{"compound": "amorphous InGaZnO₄ generated with a cooling rate of 3 K/ps", "system": "H atom (of a hydroxyl; nearest O at 0.982 and 1.85 Å; its O has Ga at 1.95 Å (which has 5 O), In at 2.14 Å (6 O)) at interstitial H (charge +1; as a hydroxyl; nearest metals Ga at 2.3 Å, Ga at 2.7 Å, In at 2.8 Å, Zn at 2.9 Å and In at 3.0 Å)", "method": "HSE06 on r²SCAN geometries", "remark": "such values missed their lab check, which had only other elements; a learned potential made the glass; includes a lasting rearrangement of the glass", "²H quadrupolar coupling constant (C_Q) [MHz]": 0.245, "electric field gradient asymmetry parameter": 0.04}